formula	symmetry	system	theory	N(E) within ~0.4 eV of EF [states/eV per atom]
AlBaZn2	R-3m	point defect Al_{Zn}^{0}, 32-atom cell	PBEsol	0.631